Simulation summary

With r²SCAN+rVV10 with HSE06 band edges, we obtain for the cubic CaSe(100)/cubic PbS(100) heterojunction, coincidence cell 2 a valence band discontinuity ΔE_v (positive if higher in CaSe) of -0.804 eV and a conduction band discontinuity ΔE_c (positive if higher in CaSe) of 1.60 eV.

With r²SCAN+rVV10 with HSE06 band edges, we obtain for a cubic ScSb(100)/4H SiC(10-10) Schottky contact (remark: this method failed a lab check: a barrier's change between two metals on one substrate) an n-type Schottky barrier of 1.56 eV and a p-type Schottky barrier of 1.58 eV.

Calculations on cubic VN(100) grown on antifluorite Mg2Si(110) with r²SCAN+rVV10 yield a d_min (film–substrate) of 2.15 Å and an interface dipole (ID) of -0.135 eV.

Calculations on indium tellurate (In2TeO6) (P321, #150) with DFT (r2SCAN) yield a rigidity modulus of 68 GPa and an elastic modulus (E) of 180 GPa.

Calculations on Pm-3m SrTiO3(100) on P-3m1 La2O3(0001) with r²SCAN+rVV10 yield an interfacial work of separation of 1.52 J/m2, a d_min (film–substrate) of 1.86 Å and an interface dipole (ID) of 0.488 eV.

Calculations on the (001) surface of HfNi4Be2Si2 (P4/mmm) (no spin) with DFT (r2SCAN) yield a vacuum work function of 3.75 eV.

With r²SCAN+rVV10, we obtain for zircon-type TaBO4(110) grown on cubic GaN(110) an interfacial work of separation of 1.98 J/m2, a d_min (film–substrate) of 1.88 Å and an interface dipole (ID) of 0.999 eV.

Calculations on monoclinic ZrTe3(001) grown on cubic Ge(100) with r²SCAN+rVV10 yield a d_min (film–substrate) of 2.69 Å and an interface dipole (ID) of 0.191 eV.

With r²SCAN+rVV10, we obtain for rock-salt CdO(100) grown on orthorhombic Bi2SiO5(100) an interfacial work of separation of 1.36 J/m2, a d_min (film–substrate) of 2.15 Å and an interface dipole (ID) of -0.333 eV.

Calculations on cubic KCl(100) grown on trigonal BaMg2Bi2(0001) with r²SCAN+rVV10 yield an interfacial work of separation of 0.415 J/m2, a d_min (film–substrate) of 2.55 Å and an interface dipole (ID) of -1.54 eV.

With r²SCAN+rVV10 with HSE06 band edges, we obtain for Fm-3m RbF(100) on I4/mcm AgAuF4(100) a valence band discontinuity ΔE_v (positive if higher in RbF) of -1.62 eV and a conduction band discontinuity ΔE_c (positive if higher in RbF) of 3.82 eV.

Calculations on the trigonal MgCl2(0001)/trigonal Er2O2Se(0001) heterojunction with r²SCAN+rVV10 with HSE06 band edges (remark: 4f levels left out) yield a valence band discontinuity ΔE_v (positive if higher in MgCl2) of -4.70 eV and a conduction band discontinuity ΔE_c (positive if higher in MgCl2) of -0.676 eV.